TaNaN₂ (I4̄2d), neutral V_Ta by r2SCAN meta-GGA → net magnetic moment of the vacancy supercell relative to the pristine supercell 1 Bohr magnetons
Ni₆Y₃Ge₅ (Immm), neutral V_Ni by r2SCAN meta-GGA → net magnetic moment of the vacancy supercell relative to the pristine supercell 0.00 Bohr magnetons
stannite CdAg₂GeSe₄ (I4̄2m), neutral V_Se by r2SCAN+rVV10 → net magnetic moment of the vacancy supercell relative to the pristine supercell 0.00 Bohr magnetons
Al₂GeTe (I4̄2d), neutral V_Te by r2SCAN meta-GGA → net magnetic moment of the vacancy supercell relative to the pristine supercell 0.00 Bohr magnetons
Li₃Mn₂P₄O₁₄ (P1), neutral V_O by r2SCAN+U → net magnetic moment of the vacancy supercell relative to the pristine supercell 0.00 Bohr magnetons
MnAlSiO5 (Pnnm), neutral O vacancy by r2SCAN meta-GGA → net magnetic moment of the vacancy supercell relative to the pristine supercell 0.00 Bohr magnetons
PtCa₂N₂ (I4/mmm), neutral V_N by r2SCAN meta-GGA → net magnetic moment of the vacancy supercell relative to the pristine supercell 2.96 Bohr magnetons
CaCu3Se3 (R-3), neutral Cu vacancy by r2SCAN meta-GGA → net magnetic moment of the vacancy supercell relative to the pristine supercell 0.00 Bohr magnetons
Na₆Si₂Se₇ (C2/c), neutral V_Se by r2SCAN meta-GGA → net magnetic moment of the vacancy supercell relative to the pristine supercell 0.00 Bohr magnetons
Zn₂Au₃Ba₃ (Cmcm), neutral V_Zn by DFT (PBEsol) → net magnetic moment of the vacancy supercell relative to the pristine supercell 0.00 Bohr magnetons
Sc₃AgNa₂Se₆ (P3̄1m), neutral V_Ag by r2SCAN+rVV10 → net magnetic moment of the vacancy supercell relative to the pristine supercell 0.00 Bohr magnetons
SnTi₃O₈ (P2), neutral V_O by r2SCAN meta-GGA → net magnetic moment of the vacancy supercell relative to the pristine supercell 0.00 Bohr magnetons
Zn₂OS (I4̄2d), neutral V_Zn by r2SCAN meta-GGA → net magnetic moment of the vacancy supercell relative to the pristine supercell 0.00 Bohr magnetons
Pb₃La₆N₂ (I4/mmm), neutral V_N by r2SCAN meta-GGA → net magnetic moment of the vacancy supercell relative to the pristine supercell 0.00 Bohr magnetons
RuK₂ONCl₅ (Pnma), neutral V_Ru by r2SCAN+rVV10 → net magnetic moment of the vacancy supercell relative to the pristine supercell 2 Bohr magnetons
BiTlSe₂ (R3̄m), neutral V_Se by r2SCAN+rVV10 → net magnetic moment of the vacancy supercell relative to the pristine supercell 0.00 Bohr magnetons